Simulation summary

| compound | symmetry | functional | result |
|---|---|---|---|
| LiZnI3 | #2 | r²SCAN+rVV10 | theoretical single-layer band gap 3.82 eV; theoretical Eg,dir (monolayer) 3.99 eV; theoretical Eg (monolayer, with SOC) 3.59 eV |
| cobalt dioxide (CoO2) | #164 | r²SCAN+U+rVV10 | theoretical single-layer band gap 1.55 eV; theoretical Eg,dir (monolayer) 1.85 eV |
| PbIn2I2Br2 | #12 | HSE06 | theoretical single-layer band gap 2.78 eV |
| NpH3CPO5 | #2 | HSE06 | theoretical single-layer band gap 3.66 eV |
| TiGeO3 | #148 | HSE06 | theoretical single-layer band gap 2.71 eV |
| NaAu2PSe4 | #23 | HSE06 | theoretical single-layer band gap 2.81 eV |
| zinc telluride (ZnTe) | #164 | HSE06 | theoretical single-layer band gap 1.94 eV |
| platinum diselenide (PtSe2) | #61 | r²SCAN+rVV10 | theoretical single-layer band gap 1.84 eV; theoretical Eg,dir (monolayer) 1.93 eV; theoretical Eg (monolayer, with SOC) 1.78 eV |
| PaOI2 | #160 | HSE06 | theoretical single-layer band gap 1.39 eV |
| molybdenum trichloride (MoCl3) | #163 | HSE06 | theoretical single-layer band gap 3.73 eV |
| YBiS3 | #11 | HSE06 | theoretical single-layer band gap 2.45 eV |
| CaAu2SnS4 | I222 | HSE06 | theoretical single-layer band gap 3.47 eV |
| Ca2Al2Se5 | #164 | HSE06 | theoretical single-layer band gap 1.81 eV |
| MoO3 | Cmcm | HSE06 | theoretical single-layer band gap 1.12 eV |
| AgAu2PS4 | #23 | HSE06 | theoretical single-layer band gap 2.90 eV |
| Sr2Ni2Si | R-3m | r²SCAN+rVV10 | theoretical single-layer band gap 0.00 eV |
| UTiCl6 | #12 | HSE06 | theoretical single-layer band gap 1.09 eV |
| CrSb2S4Br | #12 | HSE06 | theoretical single-layer band gap 1.98 eV |
| NpIClF | #160 | HSE06 | theoretical single-layer band gap 3.56 eV |
| HfZr3Se8 | #166 | HSE06 | theoretical single-layer band gap 1.17 eV |
| dichromium pentoxide (Cr2O5) | #59 | HSE06 | theoretical single-layer band gap 3.17 eV |
| Ga2AlTe3 | #12 | HSE06 | theoretical single-layer band gap 2.27 eV |
| C12H12CaN2O8 | #14 | r²SCAN+rVV10 | theoretical single-layer band gap 3.12 eV; theoretical Eg,dir (monolayer) 3.15 eV |
| RbBiSnS3 | P21/m | HSE06 | theoretical single-layer band gap 2.21 eV |